DFT results

We ran r²SCAN on polar orthorhombic (Pca21) ZrO2 with Eu on 12.5% of the cation sites and compensating vacancies on 3.12% of the O sites (stress-free, one quasi-random Zr28Eu4O62 cell, single domain, axis 1 the long one and 3 along the polarization as counted from fluorite) (remark: not checked against measurements; a more distorted form of the stress-free polar phase is lower) and found that its piezoelectric constant e31 is -0.53 C/m², its piezoelectric constant e32 is -1.11 C/m², its piezoelectric constant e15 is -0.02 C/m² and its piezoelectric constant e24 is 0.82 C/m².